DFT results

- Pt1 Se4 W1 (R-3m): r2SCAN+rVV10 near-Fermi-level density of states (DOS, window half-width ≈ 0.2 eV) 0.226 states/eV per atom